Calculated properties

ordered Sr<sub>2</sub>Ir<sub>2</sub>GaSn<sub>0.5</sub>Ge<sub>0.5</sub> (I4mm, no. 107) by PET-OMAD-S (machine-learned potential) → formation energy -0.52 eV per atom
Ag<sub>8</sub>Ni (I4/mmm, no. 139) by GGA-PBEsol → formation energy 0.08 eV per atom
Pb<sub>4</sub>ZnSeTe<sub>4</sub> (Cm, no. 8) by r²SCAN → formation energy -0.48 eV per atom
Ta<sub>4</sub>Mn<sub>3</sub> (I4/mmm, no. 139) by PET-OMat-S (machine-learned potential) → formation energy -0.25 eV per atom
Ti<sub>4</sub>CoAl<sub>3</sub> (Cm, no. 8) by GGA-PBEsol → formation energy -0.26 eV per atom
In<sub>6</sub>PAs<sub>2</sub>Sb<sub>3</sub> (Cm, no. 8) by DFT-LDA (remark: doubtful: it includes the strain energy of another functional's geometry) → formation energy -0.11 eV per atom
NbMo5Ir2 (P-4m2) by r²SCAN → formation energy -0.17 eV per atom
Li<sub>3</sub>TaSSe<sub>3</sub> (R3m, no. 160) by r²SCAN → formation energy -1.23 eV per atom
IrCoSi<sub>4</sub> (R-3m, no. 166) by GGA-PBEsol → formation energy -0.56 eV per atom
CdAlNO (Pmc2<sub>1</sub>, no. 26) by r²SCAN → formation energy -1.52 eV per atom
ordered Sn<sub>1.5</sub>Ge<sub>3.5</sub>Pb<sub>3</sub> (R3m, no. 160) by r²SCAN → formation energy 0.19 eV per atom
Fe<sub>2</sub>NiSn<sub>3</sub> (Cmmm, no. 65) by vdW-DF-cx → formation energy -0.01 eV per atom